Simulation summary

crystal, space group, system, method, remark, surface energy [J/m2]
AuPtCa4, P4/mmm, "(101) slab, 16.2 Å thin film", HISS, doubtful: it includes the strain energy of another functional's geometry, 0.43